Simulation summary

β-Si3N4(0001) with 6.0 NH2/nm² and 6.0 NH/nm², band of the rock of NH2 bonded to Si (mixed with the Si-N stretch of NH bonded to Hf and Si; the lower in wavenumber of 2 such; one mode per cell) at the reacting site after the step N-H* + HfCp(NMe2)3 → N-Hf(C5H5)(NMe2)2* + HNMe2, in-plane cell area of 1.5 nm²; PBEsol (remark: not checked against measurements; the product may have lower forms); IR intensity per cell with the field normal to the surface 110 km/mol